HSE06 predicts that lithium hexafluorotitanate [I4/mmm, no. 139] has a theoretical least direct gap of 1.47 eV.

HSE06 gives Li3AlSe3 [P1, no. 1] a theoretical least direct gap of 3.60 eV.

HSE06 gives TaS2I2 [P-1, no. 2] a theoretical least direct gap of 2.29 eV.

HSE06 predicts that AcTh3N5 [R3m, no. 160] has a theoretical least direct gap of 2.26 eV.

HSE06 predicts that scandium(III) sulfide [R-3c, no. 167] has a theoretical least direct gap of 2.80 eV. Experiment gives Sc2S3 (Fddd) a band gap of 2.8 eV.

HSE06 predicts that rubidium hydroxide [Pnma, no. 62] has a theoretical least direct gap of 5.03 eV.

HSE06 predicts that KLaBe4N4 [I4/mcm, no. 140] has a theoretical least direct gap of 2.95 eV.

r²SCAN+D4 gives HfNF [R-3m, no. 166] a theoretical least direct gap of 3.10 eV.